{"formula": "Ti2CoPd", "sg": "P4/mmm", "xc": "r2SCAN", "average atomic basin volume of titanium from Bader analysis [Å3]": 10.2, "average atomic basin volume of cobalt from Bader analysis [Å3]": 17.1, "average atomic basin volume of palladium from Bader analysis [Å3]": 20.7}
{"formula": "ZrRh5In4", "sg": "P4/mmm", "xc": "r2SCAN", "450 nm reflectance [%]": 42, "550 nm reflectance [%]": 46, "633 nm reflectance [%]": 48, "650 nm reflectance [%]": 49}
{"formula": "Ca4Ce3NpN8", "sg": "R-3m", "xc": "r2SCAN", "average partial charge on calcium by Bader partitioning [e]": 1.46, "average partial charge on cerium by Bader partitioning [e]": 1.97, "average partial charge on neptunium by Bader partitioning [e]": 2.10, "average partial charge on nitrogen by Bader partitioning [e]": -1.73}
{"formula": "Ca5Sn2N6", "sg": "C2/m", "case": "Sn-119 Moessbauer spectrometry", "xc": "r2SCAN", "⟨δ⟩ relative to CaSnO3 or SnO2 [mm/s]": 1.06}
{"formula": "Sc3HfZr", "sg": "C2/m", "xc": "r2SCAN", "average atomic basin volume of scandium from Bader analysis [Å3]": 17.0, "average atomic basin volume of hafnium from Bader analysis [Å3]": 35.4, "average atomic basin volume of zirconium from Bader analysis [Å3]": 33.0}
{"formula": "ScGa2Sn", "sg": "P4/mmm", "xc": "r2SCAN", "atomic volume [A^3/atom]": 19.5}
{"formula": "YAgZn10", "sg": "Pmmm", "xc": "r2SCAN", "atomic volume [A^3/atom]": 16.2}
{"formula": "ScRhSn", "sg": "P-62m", "xc": "r2SCAN", "small-sphere absorption in water over the 400–700 nm range [μm²/μm³]": 11, "small-sphere absorption in water over the 700–1350 nm range [μm²/μm³]": 5.2}
{"formula": "Pd8GeP2", "sg": "C2/m", "xc": "r2SCAN", "enthalpy of formation [eV per atom]": -0.47}
{"formula": "Rb4SbBr", "sg": "C2/c", "xc": "r2SCAN+rVV10", "enthalpy of formation [eV per atom]": -0.94}
{"formula": "La5Y11O24", "sg": "P1", "xc": "r2SCAN", "energy separation between the two highest valence bands [eV]": 0.02}
{"formula": "Y2TiTaSi2", "sg": "P-4m2", "xc": "r2SCAN", "minimum Ta–Si interatomic distance [Å]": 2.70, "minimum Ti–Si interatomic distance [Å]": 2.70, "minimum Y–Si interatomic distance [Å]": 2.96}
{"formula": "TlAgMgF6", "sg": "P42nm", "xc": "r2SCAN", "effective mass of electrons in the (001) plane [m_0]": 0.60, "electron effective mass along the c axis [m_0]": 0.59}
{"formula": "BaNi(SeO4)2", "sg": "R-3", "xc": "r2SCAN+U", "effective density of states for holes at room temperature [per cm³]": 4.1e+20, "energy separation to the next valence band of the same spin [eV]": 0.00, "absolute energy difference between the majority- and minority-spin VBMs [eV]": 0.20}
{"formula": "BaYPdSe3", "sg": "Pnma", "xc": "r2SCAN+rVV10", "Ba-5d N(E_F) per eV per Ba atom": 0.040, "Y-4d N(E_F) per eV per Y atom": 0.055, "Pd-4d N(E_F) per eV per Pd atom": 0.52, "Se-4p N(E_F) per eV per Se atom": 0.17}
{"formula": "K2UBr6", "sg": "P-31m", "xc": "r2SCAN+rVV10", "enthalpy of formation [eV per atom]": -1.77}
{"formula": "Ni2SnP", "sg": "Pnma", "xc": "r2SCAN", "real dielectric function ε_1(633 nm)": -3.9, "Im(ε) at 633 nm": 20}
{"formula": "Sm3AuO6", "sg": "P-1", "xc": "HSE06", "remark": "4f levels left out", "calculated band gap [eV]": 3.49}
{"formula": "HfCu6Zn6", "sg": "Immm", "xc": "r2SCAN", "number of 5d electrons per hafnium atom in filled states": 3.6, "occupied Hf 5d band center relative to the Fermi level [eV]": -2.21, "number of 3d electrons per copper atom in filled states": 9.8, "occupied Cu 3d band center relative to the Fermi level [eV]": -3.33, "number of 3d electrons per zinc atom in filled states": 10, "occupied Zn 3d band center relative to the Fermi level [eV]": -7.54}
{"formula": "La6YAg2", "sg": "C2/m", "xc": "r2SCAN", "atomic volume [A^3/atom]": 32.7}
{"formula": "Tb2OsB6", "sg": "Pbam", "xc": "r2SCAN", "C44 [GPa]": 198, "C55 [GPa]": 204, "C66 [GPa]": 213}
{"formula": "CdAs2", "sg": "Pna21", "xc": "r2SCAN+rVV10", "electron DOS mass m_de [m_0]": 0.41, "effective density of states in the conduction band at room temperature [per cm³]": 6.6e+18, "energy distance from the lowest conduction band to the next [eV]": 0.00, "hole effective mass [m_0]": 0.66, "valence band DOS mass [m_0]": 1.8, "effective density of states for holes at room temperature [per cm³]": 6.3e+19, "experiment": "CdAs2 (tetragonal, I4122): hole mass 0.094 m_e (single crystal, longitudinal, cyclotron resonance)"}
{"formula": "Ir2Ga13", "sg": "P-1", "xc": "r2SCAN", "average partial charge on iridium by Bader partitioning [e]": -1.28, "average partial charge on gallium by Bader partitioning [e]": 0.20}
{"formula": "Sc3Zr3In", "sg": "P63/m", "xc": "r2SCAN", "minimum Sc–Zr interatomic distance [Å]": 3.11, "minimum Sc–In interatomic distance [Å]": 3.18}